Simulation summary

compound  space group  functional  remark  result
monoclinic V<sub>2</sub>CaO<sub>2</sub>F<sub>8</sub>  C2/m  r2SCAN+rVV10  has imaginary modes  most imaginary phonon frequency -48 cm-1; highest phonon frequency 1146 cm-1; highest longitudinal phonon frequency at gamma 1146 cm-1
natisite-type TiLi<sub>2</sub>GeO<sub>5</sub>  -  r2SCAN  has imaginary modes  most imaginary phonon frequency -114 cm-1; highest phonon frequency 950 cm-1; highest longitudinal phonon frequency at gamma 932 cm-1
rhombohedral Ge<sub>4</sub>As<sub>2</sub>Te<sub>7</sub>  R-3m  r2SCAN+rVV10  has imaginary modes  most imaginary phonon frequency -86 cm-1
orthorhombic Cu<sub>2</sub>RbI<sub>3</sub>  Cmcm  r2SCAN+rVV10  has imaginary modes  most imaginary phonon frequency -13 cm-1; highest phonon frequency 182 cm-1; highest longitudinal phonon frequency at gamma 182 cm-1
trigonal VNiSbO<sub>6</sub>  P-31c  r2SCAN+U  has imaginary modes  most imaginary phonon frequency -45 cm-1; highest phonon frequency 711 cm-1
hexagonal Nb<sub>6</sub>Ba<sub>3</sub>Si<sub>4</sub>O<sub>26</sub>  P-62m  r2SCAN  has imaginary modes  most imaginary phonon frequency -160 cm-1; highest phonon frequency 1225 cm-1; highest longitudinal phonon frequency at gamma 1224 cm-1
barite-type lead sulfate  -  r2SCAN  has imaginary modes  most imaginary phonon frequency -21 cm-1; highest phonon frequency 1223 cm-1; highest longitudinal phonon frequency at gamma 1223 cm-1
monoclinic Mn<sub>5</sub>La<sub>4</sub>Si<sub>4</sub>O<sub>22</sub>  C2/m  r2SCAN+U  has imaginary modes  most imaginary phonon frequency -46 cm-1; highest phonon frequency 1127 cm-1; highest longitudinal phonon frequency at gamma 1127 cm-1